Computed values

* GeSe2O8 (C2/m): DFT (LDA) volume per atom 13.3 Å^3/atom